- tetragonal GeO2, substitutional fluorine on the oxygen site paired with substitutional nitrogen on the oxygen site (F_O–N_O), charge +1, spin 1/2, about C2v symmetry, nucleus: F with 3 Ge at 2.01 to 2.07 Å, part of the defect, 2.46 Å from the atom with the most spin: HSE06 (remark: in a test radical the isotropic part was over 25% off the all-electron value) ¹⁹F principal hyperfine coupling constant (smallest in magnitude) -26.2 MHz, principal fluorine-19 hyperfine coupling of intermediate magnitude -33.7 MHz, ¹⁹F hyperfine A-tensor eigenvalue with the largest absolute value -38.8 MHz, core-electron contribution A1c to the ¹⁹F Fermi contact term 2.50 MHz